Simulation summary

compound	symmetry	case	theory	E$_{vac}$ − E$_F$ [eV]
Y$_2$NiRu (100)	P4/mmm, #123	top layer a half layer of Y, then NiRu	r2SCAN	2.4
Sc$_5$Ge$_4$ (010)	Pnma, #62	top layer Ge, then Sc	r2SCAN	4.9